Calculated properties

| Formula | Space group | System | Method | Remark | Result |
|---|---|---|---|---|---|
| Bi6CaLa | P4/mmm | indium-for-bismuth substitution (next to 8 Bi and 4 Ca), on 1 of 24 sublattice sites | PBEsol | doubtful | ΔE_sub 0.04 eV |
| Ti3MoIr2 | Cmmm | - | PBEsol | - | formation energy -0.74 eV atom⁻¹ |
| Ru3Ta | P63/mmc | (0001) face, 6.5 Å thick film | HSE06 | - | computed band gap 0.00 eV |
| AgInTiZn | P4mm | (110) face, 4.2 Å thick film | PET-MAD-S 1.6 (machine-learned potential) | - | surface energy σ 1.19 J m-2 |
| BaIrO6Sb | P312 | (11-20) face, 10.6 Å thick film | HSE06 | - | computed band gap 1.52 eV |
| C3TaVW | P3m1 | (11-20) face, 7.6 Å thick film | HSE06 | - | computed band gap 0.00 eV |
| PbSe3Sn3Te | Amm2 | - | PBEsol | - | formation energy -0.42 eV atom⁻¹ |
| AgGaTe2 | I-42d | Ti substituting for Ag, 1 in 8 | SevenNet-0 (machine-learned potential) | - | ΔE_sub -0.05 eV |
| C3Mo2W | P-62m | neutral interstitial boron atom, 36 atoms per supercell, pure elements as reference | SCAN+rVV10 | doubtful: it includes the strain energy of another functional's geometry | energy of formation 0.61 eV |
| Ge5Si | P21/m | (001) face, 9.7 Å film with H-terminated surfaces | PBEsol | - | E_vac − E_CBM 3.83 eV |
| SnGe2Si2 | Imm2 | - | HSE06 | - | computed largest spacing between adjacent energy levels near the Fermi level 0.548 eV; computed E_gap (HOMO-LUMO) 0.548 eV |
| BaSiSe3 | C2/m | (001) surface, 16.0 Å film | r2SCAN | - | ionization energy 5.16 eV |